Calculated properties

Crystal & System & Method & Remark & Result \\
\hline
CCHCHCHCHC adsorbed on Ru(0001) & - & RPBE//rev-vdW-DF2 & the same calculation in rev-vdW-DF2 missed its lab check & formation energy (against CH4(g) and H2(g)) 7.15 eV \\
N_O defect in amorphous InGaZnO$_4$ with a low mass density of 5.24 g cm⁻³ & O site originally coordinated by two Ga (1.81, 1.85 Å) and one Zn (2.01 Å), Fermi level at the CBM, referenced to ½N$_2$ and ½O$_2$ & r²SCAN & a learned potential made the glass; not checked against measurements, and a related check on crystals missed; one site in one model; may include the glass's own relaxation & formation energy (charge +1) 5.68 eV \\
Mo(CH$_3$)_ads on molybdenum (321) & - & rev-vdW-DF2 & this method missed its lab check; some starts fell apart, so it may be short-lived & formation energy (against Mo(s), CH4(g) and H2(g)) 0.32 eV \\